DFT results

Al2UO6 (C2/m) | r2SCAN | V/N: 11 A^3/atom